{"compound": "cerium nickel boride CeNi5B2", "space_group": "Immm", "method": "r²SCAN", "D(EF) [per eV per atom]": 0.54}
{"compound": "thallium copper palladium bromide Tl3Cu2PdBr8", "space_group": "P-3m1", "method": "r2SCAN+rVV10", "calculated band gap including spin-orbit coupling [eV]": 0.00}
{"compound": "strontium magnesium osmium oxide Sr2MgOsO6", "space_group": "I4/m", "method": "r²SCAN", "small-sphere absorption in water over the 400–700 nm range [μm²/μm³]": 3.8, "small-sphere absorption in water over the 700–1350 nm range [μm²/μm³]": 1.1}
{"compound": "yttrium platinum gold germanide Y2Pt4AuGe3", "space_group": "P-4m2", "method": "r²SCAN", "formation energy from the elements [eV per atom]": -0.9}
{"compound": "Tl2AsOF5", "space_group": "I4mm", "method": "r2SCAN+rVV10", "nearest-neighbour bond length d(As–O) [Å]": 1.67, "nearest-neighbour bond length d(As–F) [Å]": 1.79, "nearest-neighbour bond length d(Tl–O) [Å]": 2.90}
{"compound": "La-Ir-Sn compound LaIrSn3", "space_group": "I4mm", "method": "r²SCAN", "real dielectric function ε1(633 nm)": 1.4, "ε2 at 633 nm": 21}
{"compound": "cobalt niobium oxide CoNb2O6", "space_group": "C2/m", "method": "r2SCAN+U", "formation energy from the elements [eV per atom]": -2.6}
{"compound": "MgW2O6", "space_group": "Pmn21", "method": "HSE", "calculated band gap Eg [eV]": 0.4}
{"compound": "calcium manganese oxide Ca3Mn2O6", "space_group": "I4/mmm", "method": "r2SCAN+U", "net magnetic moment μ [Bohr magnetons per atom]": 0.0}
{"compound": "yttrium nickel fluoride Y2NiF8", "space_group": "C2/m", "method": "r2SCAN+U", "average volume per atom [A^3/atom]": 13}
{"compound": "cesium magnesium manganese bromide Cs2MgMnBr6", "space_group": "R-3m", "method": "r2SCAN+U+rVV10", "electron DOS effective mass [mₑ]": 0.56, "effective density of states for electrons at room temperature [cm^-3]": 1e+19, "gap to the next-higher conduction band in the same spin channel [eV]": 0.23, "effective hole mass [mₑ]": 2.6, "hole DOS mass mdh [mₑ]": 3.9, "300 K effective density of valence-band states NV [cm^-3]": 1.9e+20}
{"compound": "Y3Mg2AgAu2In", "space_group": "Amm2", "method": "r²SCAN", "hyperbolic spectral bandwidth Δ(ħω) [eV]": 0.00, "average interband contribution to Im(ε) in the 800–2500 nm range": 31}
{"compound": "calcium yttrium antimonide CaY2Sb2", "space_group": "P4/mbm", "method": "r2SCAN+rVV10", "Sb-site Vzz [×10²¹ V/m²]": 0.65, "electric field gradient asymmetry η at the antimony nucleus": 0.09, "size of the Sb NMR quadrupolar coupling CQ [MHz]": 8.55, "highest pure quadrupole resonance frequency of antimony [MHz]": 2.56}
{"compound": "NaRaIrH6", "space_group": "F-43m", "method": "r²SCAN", "nearest-neighbour bond length d(Ir–H) [Å]": 1.67, "nearest-neighbour bond length d(Na–H) [Å]": 2.84, "nearest-neighbour bond length d(Ra–H) [Å]": 2.84}
{"compound": "KVPS5", "space_group": "C2/m", "method": "r2SCAN+rVV10", "average volume per atom [A^3/atom]": 24}
{"compound": "strontium palladium silver germanide Sr3Pd2Ag2Ge4", "space_group": "Immm", "method": "r²SCAN", "average volume per atom [A^3/atom]": 23}